WMo4Si3 [I4/mcm] | DFT (r2SCAN) | ħω_p (intraband, unscreened): 3.41 eV | smallest principal Drude plasma energy ħω_p: 3.17 eV | lowest plasmon energy: 22.32 eV | solar absorptance at zero transmittance: 39 % | fraction of daylight transmitted by a 10-nm-thick film: 21 % | spectral width of the hyperbolic regime: 0.00 eV
Ga$_{4}$Pt$_{13}$Y$_{6}$ [Im-3m, #229] | DFT (r2SCAN) | ħω_p (intraband, unscreened): 2.73 eV | lowest plasmon energy: 12.56 eV | negative of the ratio of the real to the imaginary part of the permittivity at 633 nm: 0.10 | solar absorptance at zero transmittance: 44 % | fraction of daylight transmitted by a 10-nm-thick film: 31 % | mean imaginary part of the interband dielectric function from 800 to 2500 nm: 38
CuPtNiHf [I-4m2, #119] | DFT (r2SCAN) | ħω_p (intraband, unscreened): 4.67 eV | smallest principal Drude plasma energy ħω_p: 4.20 eV | lowest plasmon energy: 16.26 eV | interband transition threshold: 0.51 eV | solar absorptance at zero transmittance: 46 % | fraction of daylight transmitted by a 10-nm-thick film: 19 %
Ga$_{2}$AgMgCa [I-4m2, #119] | DFT (r2SCAN) | ħω_p (intraband, unscreened): 6.06 eV | smallest principal Drude plasma energy ħω_p: 5.50 eV | lowest plasmon energy: 12.18 eV | negative of the ratio of the real to the imaginary part of the permittivity at 633 nm: 0.27 | solar absorptance at zero transmittance: 33 % | fraction of daylight transmitted by a 10-nm-thick film: 31 %
Fe$_{3}$W [P4/mmm, #123] | DFT (r2SCAN) | ħω_p (intraband, unscreened): 4.92 eV | lowest plasmon energy: 16.14 eV | negative of the ratio of the real to the imaginary part of the permittivity at 633 nm: 0.00 | solar absorptance at zero transmittance: 39 % | fraction of daylight transmitted by a 10-nm-thick film: 19 % | spectral width of the hyperbolic regime: 0.00 eV
ZnAgRh$_{2}$Ba$_{4}$ [P-6m2, #187] | r²SCAN+rVV10 | ħω_p (intraband, unscreened): 2.24 eV | smallest principal Drude plasma energy ħω_p: 2.18 eV | lowest plasmon energy: 4.74 eV | width Δ(ħω) of the transparency band above the plasmon: 0.00 eV | solar absorptance at zero transmittance: 51 % | fraction of daylight transmitted by a 10-nm-thick film: 33 %
HfTa4Nb [P-3m1] | DFT (r2SCAN) | ħω_p (intraband, unscreened): 6.38 eV | smallest principal Drude plasma energy ħω_p: 6.26 eV | lowest plasmon energy: 20.46 eV | negative of the ratio of the real to the imaginary part of the permittivity at 633 nm: 1.2 | solar absorptance at zero transmittance: 30 % | fraction of daylight transmitted by a 10-nm-thick film: 51 %
IrHo$_{3}$ [Pnma, #62] | DFT (r2SCAN) | ħω_p (intraband, unscreened): 1.92 eV | smallest principal Drude plasma energy ħω_p: 1.85 eV | lowest plasmon energy: 13.39 eV | negative of the ratio of the real to the imaginary part of the permittivity at 633 nm: 0.07 | solar absorptance at zero transmittance: 45 % | fraction of daylight transmitted by a 10-nm-thick film: 30 %
In$_{2}$PdY$_{5}$ [Pbam, #55] | DFT (r2SCAN) | ħω_p (intraband, unscreened): 1.86 eV | smallest principal Drude plasma energy ħω_p: 1.55 eV | lowest plasmon energy: 12.24 eV | negative of the ratio of the real to the imaginary part of the permittivity at 633 nm: 0.34 | solar absorptance at zero transmittance: 45 % | fraction of daylight transmitted by a 10-nm-thick film: 38 %
PdRhNb$_{2}$ [P4/mmm, #123] | DFT (r2SCAN) | ħω_p (intraband, unscreened): 6.48 eV | smallest principal Drude plasma energy ħω_p: 6.09 eV | lowest plasmon energy: 12.10 eV | negative of the ratio of the real to the imaginary part of the permittivity at 633 nm: 0.38 | solar absorptance at zero transmittance: 33 % | fraction of daylight transmitted by a 10-nm-thick film: 16 %
InNb$_{4}$C$_{2}$As [P-6m2, #187] | DFT (r2SCAN) | ħω_p (intraband, unscreened): 4.14 eV | smallest principal Drude plasma energy ħω_p: 2.61 eV | lowest plasmon energy: 20.42 eV | solar absorptance at zero transmittance: 46 % | fraction of daylight transmitted by a 10-nm-thick film: 21 % | spectral width of the hyperbolic regime: 0.00 eV
La4Bi2AsS [Imma] | r²SCAN+rVV10 | ħω_p (intraband, unscreened): 2.72 eV | lowest plasmon energy: 10.39 eV | solar absorptance at zero transmittance: 65 % | fraction of daylight transmitted by a 10-nm-thick film: 45 % | spectral width of the hyperbolic regime: 0.00 eV | mean imaginary part of the interband dielectric function from 800 to 2500 nm: 4.2
Cu$_{2}$Pt$_{5}$Mn [I4/mmm, #139] | DFT (r2SCAN) | ħω_p (intraband, unscreened): 4.63 eV | smallest principal Drude plasma energy ħω_p: 3.91 eV | lowest plasmon energy: 22.86 eV | negative of the ratio of the real to the imaginary part of the permittivity at 633 nm: 0.48 | solar absorptance at zero transmittance: 32 % | fraction of daylight transmitted by a 10-nm-thick film: 19 %
Sn5SbTe4 [I4/m] | r²SCAN+rVV10 | ħω_p (intraband, unscreened): 3.94 eV | smallest principal Drude plasma energy ħω_p: 3.65 eV | lowest plasmon energy: 14.82 eV | negative of the ratio of the real to the imaginary part of the permittivity at 633 nm: 0.76 | solar absorptance at zero transmittance: 30 % | fraction of daylight transmitted by a 10-nm-thick film: 13 %
Mg4GaSn4 [I4/mmm] | DFT (r2SCAN) | ħω_p (intraband, unscreened): 6.57 eV | smallest principal Drude plasma energy ħω_p: 6.13 eV | lowest plasmon energy: 13.10 eV | negative of the ratio of the real to the imaginary part of the permittivity at 633 nm: 1.2 | solar absorptance at zero transmittance: 17 % | fraction of daylight transmitted by a 10-nm-thick film: 12 %
Ni$_{5}$BaSi$_{2}$ [Immm, #71] | DFT (r2SCAN) | ħω_p (intraband, unscreened): 3.50 eV | smallest principal Drude plasma energy ħω_p: 2.82 eV | lowest plasmon energy: 12.83 eV | negative of the ratio of the real to the imaginary part of the permittivity at 633 nm: 0.31 | solar absorptance at zero transmittance: 41 % | fraction of daylight transmitted by a 10-nm-thick film: 29 %
Al$_{2}$ZnMgY$_{4}$ [R-3m, #166] | DFT (r2SCAN) | ħω_p (intraband, unscreened): 2.87 eV | smallest principal Drude plasma energy ħω_p: 2.76 eV | lowest plasmon energy: 12.95 eV | solar absorptance at zero transmittance: 46 % | fraction of daylight transmitted by a 10-nm-thick film: 20 % | spectral width of the hyperbolic regime: 0.00 eV
Ni₆ZnIn [P4/mmm, #123] | DFT (r2SCAN) | ħω_p (intraband, unscreened): 4.88 eV | negative of the ratio of the real to the imaginary part of the permittivity at 633 nm: 0.63 | solar absorptance at zero transmittance: 32 % | fraction of daylight transmitted by a 10-nm-thick film: 25 % | spectral width of the hyperbolic regime: 0.00 eV | mean imaginary part of the interband dielectric function from 800 to 2500 nm: 54
Al$_{2}$In$_{2}$Ba [I4/mmm, #139] | DFT (r2SCAN) | ħω_p (intraband, unscreened): 4.07 eV | smallest principal Drude plasma energy ħω_p: 2.44 eV | lowest plasmon energy: 11.09 eV | solar absorptance at zero transmittance: 38 % | fraction of daylight transmitted by a 10-nm-thick film: 15 % | spectral width of the hyperbolic regime: 0.08 eV
full-Heusler SnTiFe$_{2}$ | DFT (r2SCAN) | ħω_p (intraband, unscreened): 2.71 eV | lowest plasmon energy: 18.54 eV | solar absorptance at zero transmittance: 47 % | fraction of daylight transmitted by a 10-nm-thick film: 27 % | mean imaginary part of the interband dielectric function from 800 to 2500 nm: 32
Sn$_{3}$Ca$_{5}$ [P6$_{3}$/mcm, #193] | DFT (r2SCAN) | ħω_p (intraband, unscreened): 1.82 eV | smallest principal Drude plasma energy ħω_p: 1.26 eV | lowest plasmon energy: 11.11 eV | solar absorptance at zero transmittance: 55 % | fraction of daylight transmitted by a 10-nm-thick film: 29 % | spectral width of the hyperbolic regime: 0.00 eV
In$_{6}$Mg$_{5}$Sr [Cmmm, #65] | DFT (r2SCAN) | ħω_p (intraband, unscreened): 6.30 eV | smallest principal Drude plasma energy ħω_p: 5.93 eV | lowest plasmon energy: 11.25 eV | negative of the ratio of the real to the imaginary part of the permittivity at 633 nm: 1.4 | solar absorptance at zero transmittance: 19 % | fraction of daylight transmitted by a 10-nm-thick film: 22 %
MgCu9In2 [R-3m] | DFT (r2SCAN) | ħω_p (intraband, unscreened): 6.61 eV | smallest principal Drude plasma energy ħω_p: 6.13 eV | lowest plasmon energy: 11.56 eV | negative of the ratio of the real to the imaginary part of the permittivity at 633 nm: 0.90 | solar absorptance at zero transmittance: 22 % | fraction of daylight transmitted by a 10-nm-thick film: 28 %
Sn$_{2}$CuPd$_{9}$ [P4/mmm, #123] | DFT (r2SCAN) | ħω_p (intraband, unscreened): 3.73 eV | negative of the ratio of the real to the imaginary part of the permittivity at 633 nm: 0.47 | solar absorptance at zero transmittance: 35 % | fraction of daylight transmitted by a 10-nm-thick film: 22 % | spectral width of the hyperbolic regime: 0.00 eV | mean imaginary part of the interband dielectric function from 800 to 2500 nm: 43
WYC$_{2}$ [Pnma, #62] | DFT (r2SCAN) | ħω_p (intraband, unscreened): 3.23 eV | smallest principal Drude plasma energy ħω_p: 2.39 eV | solar absorptance at zero transmittance: 50 % | fraction of daylight transmitted by a 10-nm-thick film: 27 % | mean imaginary part of the interband dielectric function from 800 to 2500 nm: 25
NiFe$_{3}$ [I4/mmm, #139] | DFT (r2SCAN) | ħω_p (intraband, unscreened): 6.55 eV | smallest principal Drude plasma energy ħω_p: 6.50 eV | lowest plasmon energy: 12.02 eV | negative of the ratio of the real to the imaginary part of the permittivity at 633 nm: 0.30 | solar absorptance at zero transmittance: 34 % | fraction of daylight transmitted by a 10-nm-thick film: 23 %
YbPdIn2 [Cmcm] | DFT (r2SCAN) | ħω_p (intraband, unscreened): 4.08 eV | smallest principal Drude plasma energy ħω_p: 3.87 eV | lowest plasmon energy: 11.42 eV | negative of the ratio of the real to the imaginary part of the permittivity at 633 nm: 0.21 | solar absorptance at zero transmittance: 38 % | fraction of daylight transmitted by a 10-nm-thick film: 27 %
Co$_{8}$N [Fm-3m, #225] | DFT (r2SCAN) | ħω_p (intraband, unscreened): 3.14 eV | negative of the ratio of the real to the imaginary part of the permittivity at 633 nm: 0.19 | solar absorptance at zero transmittance: 37 % | fraction of daylight transmitted by a 10-nm-thick film: 19 % | mean imaginary part of the interband dielectric function from 800 to 2500 nm: 59
Y$_{6}$C$_{2}$Te$_{3}$S [C2/m, #12] | DFT (r2SCAN) | ħω_p (intraband, unscreened): 3.12 eV | smallest principal Drude plasma energy ħω_p: 1.74 eV | lowest plasmon energy: 1.16 eV | width Δ(ħω) of the transparency band above the plasmon: 0.00 eV | solar absorptance at zero transmittance: 65 % | fraction of daylight transmitted by a 10-nm-thick film: 40 %
SnZnCa$_{2}$ [Amm2, #38] | DFT (r2SCAN) | ħω_p (intraband, unscreened): 2.91 eV | smallest principal Drude plasma energy ħω_p: 2.58 eV | lowest plasmon energy: 11.34 eV | negative of the ratio of the real to the imaginary part of the permittivity at 633 nm: 0.27 | solar absorptance at zero transmittance: 52 % | fraction of daylight transmitted by a 10-nm-thick film: 42 %
ZrHfLaN$_{3}$ [P2$_{1}$/m, #11] | DFT (r2SCAN) | ħω_p (intraband, unscreened): 2.30 eV | smallest principal Drude plasma energy ħω_p: 2.24 eV | lowest plasmon energy: 13.56 eV | solar absorptance at zero transmittance: 59 % | fraction of daylight transmitted by a 10-nm-thick film: 58 % | spectral width of the hyperbolic regime: 0.00 eV
Pd$_{8}$HfMg$_{2}$ [C2/m, #12] | DFT (r2SCAN) | ħω_p (intraband, unscreened): 3.51 eV | smallest principal Drude plasma energy ħω_p: 3.00 eV | lowest plasmon energy: 9.30 eV | negative of the ratio of the real to the imaginary part of the permittivity at 633 nm: 0.09 | solar absorptance at zero transmittance: 40 % | fraction of daylight transmitted by a 10-nm-thick film: 21 %